First-principles data

With LDA, we obtain for Bi<sub>Hf</sub> in cubic HfSiO<sub>4</sub> (space group F-43m, No. 216) (substitution level 1/4) a net spin moment of the cell of 1 μB and a largest spin moment on one atom of 0.140 μB.

Calculations on Al<sub>As</sub>[0] in rhombohedral ordered AlP<sub>0.5</sub>As<sub>0.5</sub> (space group R3m, No. 160) (in-plane biaxial strain of +1.2%, (0001) orientation (pseudocubic {111}), 28-atom simulation cell) with revPBE yield a net spin moment of the cell of 2 μB and a largest spin moment on one atom of 0.139 μB.

Calculations on N substituting for O (next to 1 Co and 3 Cr) in CoMgCr4O8 (space group F-43m) (6.25% N) with r²SCAN (remark: not the ground state) yield a net spin moment of the cell of 29 μB and a largest spin moment on one atom of 2.909 μB.

With LDA, we obtain for Mo<sub>Te</sub>[0] in 2H-MoTe<sub>2</sub> (biaxially strained by +1% in the (0001) plane, cell of 24 atoms) a net spin moment of the cell of 0.000 μB and a largest spin moment on one atom of 0.000 μB.

Calculations on Bi<sub>Te</sub> (next to 2 Cd, 1 Mg and 1 Zn) in orthorhombic MgCd<sub>2</sub>ZnTe<sub>4</sub> (space group Amm2, No. 38) (substitution level 1/16) with GGA-PBEsol (remark: doubtful) yield a net spin moment of the cell of 0.250 μB and a largest spin moment on one atom of 0.045 μB.

With GGA-PBE, we obtain for V<sub>Cl</sub>[0] (next to 1 Ti) in rhombohedral Cs<sub>4</sub>TiGeCl<sub>12</sub> (space group R-3m, No. 166) (periodic cell with 36 atoms) (remark: doubtful: the moment doesn't fit the electron count, so bands are partly filled on this k-mesh) a net spin moment of the cell of 0.547 μB and a largest spin moment on one atom of 0.435 μB.

With optB86b-vdW, we obtain for V<sub>Mg</sub>[0] (site 3 of 8) in trigonal MgS (space group P3m1, No. 156) (periodic cell with 64 atoms) a net spin moment of the cell of 2 μB and a largest spin moment on one atom of 0.349 μB.

Calculations on F<sub>O</sub> in orthorhombic AlOCl (space group Pmmn, No. 59) (substitution level 1/8) with rev-vdW-DF2 yield a net spin moment of the cell of 0.999 μB and a largest spin moment on one atom of 0.119 μB.

Calculations on a neutral Cl vacancy (next to 1 Cd and 2 Zn) in Zn3CdCl8 (space group R-3m) (24-atom cell) with rev-vdW-DF2 (remark: doubtful: the moment doesn't fit the electron count, so bands are partly filled on this k-mesh) yield a net spin moment of the cell of 0.780 μB and a largest spin moment on one atom of 0.234 μB.

With GGA-PBE, we obtain for V<sub>P</sub>[0] (next to 3 Al and 1 Ga) in tetragonal GaAl<sub>6</sub>BP<sub>8</sub> (space group P-42m, No. 111) (periodic cell with 32 atoms) (remark: doubtful) a net spin moment of the cell of 0.465 μB and a largest spin moment on one atom of 0.089 μB.

With r²SCAN+rVV10, we obtain for C substituting for N (site 6 of 8) in GeSi5N8 (space group Pm) (1 in 24) a net spin moment of the cell of 1 μB and a largest spin moment on one atom of 0.404 μB.

Calculations on V<sub>Al</sub>[0] in wurtzite AlP (space group P6<sub>3</sub>mc, No. 186) (periodic cell with 36 atoms) with r²SCAN (remark: doubtful: the moment doesn't fit the electron count, so bands are partly filled on this k-mesh) yield a net spin moment of the cell of 1.5 μB and a largest spin moment on one atom of 0.282 μB.

Calculations on F substituting for O in MnIn2O4 (space group I41/amd) (1 in 16) with r²SCAN+rVV10 (remark: doubtful) yield a net spin moment of the cell of 0.038 μB and a largest spin moment on one atom of 4.097 μB.

Calculations on a neutral O interstitial in NbO2 (space group I41/a) (24-atom cell) with r²SCAN+rVV10 (remark: doubtful: the moment doesn't fit the electron count, so bands are partly filled on this k-mesh) yield a net spin moment of the cell of 1.139 μB and a largest spin moment on one atom of 0.406 μB.

With r²SCAN, we obtain for Pb<sub>Al</sub> in orthorhombic KAlSeTe (space group Fmmm, No. 69) (substitution level 1/8) a net spin moment of the cell of 1 μB and a largest spin moment on one atom of 0.139 μB.

Calculations on a neutral N vacancy (next to 4 Ga) in Ga2AlN3 (space group P63mc) (48-atom cell) with GGA-PBEsol (remark: doubtful) yield a net spin moment of the cell of 0.188 μB and a largest spin moment on one atom of 0.009 μB.